Task: estimate the PBEsol result for the (110) surface of tetragonal CeC2 [I4/mmm] (15.7 Å film).
Answer: surface energy per unit area 0.84 J m-2

Q: What does PET-OMAD-S (machine-learned potential) give for the (110) surface of TiAgCuAl [P4mm] (4.0 Å film)?
A: The surface energy per unit area is 1.65 J m-2.

Task: estimate the r²SCAN result for a (010)-oriented surface of BaMgF4 [Cmcm] (14.4 Å film).
Answer: surface energy per unit area 0.34 J m-2

Task: estimate the r²SCAN result for a (100)-oriented surface of LaRuIrGa2 [I-4m2] (6.5 Å film) (remark: doubtful: it includes the strain energy of another functional's geometry).
Answer: surface energy per unit area 1.78 J m-2

Q: What does MACE-MPA-0 (machine-learned potential) give for the (110) surface of FeZn [P4/mmm] (10.7 Å film)?
A: The surface energy per unit area is 1.49 J m-2.

Task: estimate the N12 result for a (110)-oriented surface of Sc3Ru2Ga [P4/mmm] (9.1 Å film) (remark: doubtful: it includes the strain energy of another functional's geometry).
Answer: surface energy per unit area 1.92 J m-2

Q: What does WC give for the (110) surface of ZnGeN2 [I-42d] (6.4 Å film) (remark: doubtful: it includes the strain energy of another functional's geometry)?
A: The surface energy per unit area is 1.83 J m-2.

Q: What does r2SCAN+rVV10 give for a (001)-oriented surface of LiMnF4 [P21/c] (13.1 Å film) (remark: doubtful: it includes the strain energy of another functional's geometry)?
A: The surface energy per unit area is 0.52 J m-2.

Q: What does GAM give for a (100)-oriented surface of KGeNO [Pca21] (14.4 Å film) (remark: doubtful: it includes the strain energy of another functional's geometry)?
A: The surface energy per unit area is 0.73 J m-2.

Q: What does HSEsol give for a (101)-oriented surface of Nb5Se4 [I4/m] (12.9 Å film) (remark: doubtful: it includes the strain energy of another functional's geometry)?
A: The surface energy per unit area is 1.52 J m-2.

Q: What does PET-OMat-S (machine-learned potential) give for a (100)-oriented surface of LaRu2GeP [I4mm] (4.1 Å film)?
A: The surface energy per unit area is 1.60 J m-2.

Task: estimate the rev-vdW-DF2 result for the (110) surface of BaSrTe2 [P4/mmm] (13.6 Å film) (remark: doubtful: it includes the strain energy of another functional's geometry).
Answer: surface energy per unit area 0.38 J m-2